With HSE06 on r2SCAN geometries, we obtain for an In atom (bonded to 5 O; 3.74 Å from the defect) at interstitial H (charge -1; as H on metal; nearest metals Zn at 1.6 Å, Zn at 2.6 Å, Ga at 2.7 Å, Zn at 3.1 Å and In at 3.1 Å) in low-density amorphous structure of InGaZnO4 at 5.24 grams per cubic centimetre (remark: such values missed their lab check, which had only other elements; a learned potential made the glass; usually not the lowest form at this charge) a ¹¹⁵In quadrupolar coupling constant C_Q of 207 MHz.
Calculations on the reaction MoH2Cp2(g) + 2 CH3CH(CH3)OH(g) → Mo(s) + 2 cyclo[CH2CH2CH2CHCH](g) + 2 CH3C(CH3)O(g) with r2SCAN+rVV10//rev-vdW-DF2 (remark: this method missed its lab check, putting depositions too far uphill) yield a reaction energy without zero-point or thermal corrections of -0.61 eV, a Gibbs reaction energy at 200 °C, all gases at 1 bar each of -1.56 eV, a Gibbs reaction energy at 300 °C, all gases at 1 bar each of -1.77 eV and a Gibbs reaction energy at 400 °C, all gases at 1 bar each of -1.98 eV.
With HSE06 ΔSCF on r2SCAN geometries, we obtain for Ta on Hf's site in monoclinic HfO2 (P21/c) (charge +1, atom: O with 1 Ta at 1.94 Å and 2 Hf at 2.12 to 2.20 Å, 1.9 Å from the defect) (remark: such values missed their lab check) a ΔEB(O 1s) relative to the same site in the perfect lattice of 0.68 eV and an O 1s core-level shift with respect to the site-averaged pristine bulk value of 0.42 eV.
Calculations on the reaction N-H* + HfCl4 → N-HfCl3* + HCl on α-cristobalite SiO2(101) with 4.9 NH2 per nm² (1.63 nm² cell, gas at 10 Pa) with transition-state theory on rev-vdW-DF2//r2SCAN+rVV10 (remark: this method missed its lab check on sticking probabilities; the slab has a lower form; the surface is metastable, as it has a lower form) yield an Arrhenius activation energy for reaction from the adsorbed state (250 °C) of 1.00 eV, a base-10 logarithm of the unimolecular rate constant from the adsorbed state in s⁻¹ at 250 °C of 1.9, a log10 kr (reverse reaction, kr in s⁻¹) at 250 °C of 11.7 and a log10 of the probability of reaction per gas-surface collision at 250 °C of -3.0.
With r2SCAN+rVV10, we obtain for acetone adsorbed on Ru(0001), with a full layer of H in fcc hollows (coverage 0.99 per nm², intact) (remark: at best metastable, as a reacted form is lower in r2SCAN+rVV10) a deformation energy of the surface of 0.00 eV, a ΔE_def of the adsorbate of 0.00 eV, a ΔE_int of the deformed adsorbate and slab of -0.41 eV and a non-local van der Waals contribution to the adsorption energy of -0.29 eV.
With DFT (PBEsol), we obtain for cluster of 2 Pt atoms on Si(111) terminated by a single H on each top Si atom (lowest-energy configuration found, surface reaction allowed) (remark: the same calculation in r2SCAN+rVV10 missed its lab check; it reacts with the surface, and a lower structure may well be missing; the program warned about an electronic state) an average binding energy per atom of the supported cluster, free-atom reference (positive = bound) of 5.55 eV.
Calculations on atomic S on the Cu(111) surface (2.0 S atoms/nm², most stable site) with RPBE on rescaled rev-vdW-DF2 geometries (remark: the same calculation in rev-vdW-DF2 missed its lab check on pure metals) yield a binding energy of S on the surface with respect to gaseous H2S − H2 (negative when exothermic) of -0.84 eV.